{"compound": "SiO2/Si0.75Ge0.25(001) strained to Si", "system": "Si dangling bond (backed by two Si and one Ge, a model of the Pb1 centre) near the interface, 1.0 Å into the Si0.75Ge0.25 from interface 1, total charge 0, reaction: Si-F + H2O → Si-OH + HF", "method": "RPBE", "remark": "one path at one site in one model; not checked against measurements", "E_IS − [E(neutral passivated site) + E(H2O, gas)] [eV]": 0.53, "final-state energy E_FS measured from the neutral passivated site and gas-phase H2O at infinite separation [eV]": 0.86}
{"compound": "a Ge dangling bond (backed by three Ge) near the interface of GeO2 on Ge(001)", "system": "0.9 Å into the Ge from interface 1, total charge 0, reaction: Ge-Cl + H2O → Ge-OH + HCl", "method": "DFT-r2SCAN", "remark": "one path at one site in one model; not checked against measurements", "E_IS − [E(neutral passivated site) + E(H2O, gas)] [eV]": -0.25, "ΔE_TS relative to a lone neutral passivated DB and H2O gas [eV]": 0.70}
{"compound": "threefold-coordinated In atom (two P neighbors, one O neighbor, one dangling bond) near the Al2O3/In-terminated InP(001) interface", "system": "0.4 Å into the InP from interface 2, the lower cation-terminated (001) face of InP against Al2O3, total charge 0, reaction: In-H + H2O → In-OH + H2", "method": "DFT-HSE06", "remark": "one path at one site in one model; an end point may not be fully relaxed; not checked against measurements", "E_IS − [E(neutral passivated site) + E(H2O, gas)] [eV]": -0.29, "ΔE_TS relative to a lone neutral passivated DB and H2O gas [eV]": 0.58, "final-state energy E_FS measured from the neutral passivated site and gas-phase H2O at infinite separation [eV]": -0.60}
{"compound": "near-interface Si dangling bond (back bonds: 2 Si, 1 O) in SiO2 on Si(001)", "system": "1.2 Å into the Si from interface 1, total charge 0, reaction: Si-Cl + H2O → Si-OH + HCl", "method": "RPBE", "remark": "one path at one site in one model; an end point may not be fully relaxed; not checked against measurements", "E_IS − [E(neutral passivated site) + E(H2O, gas)] [eV]": -0.14, "ΔE_TS relative to a lone neutral passivated DB and H2O gas [eV]": 1.47, "final-state energy E_FS measured from the neutral passivated site and gas-phase H2O at infinite separation [eV]": 1.33}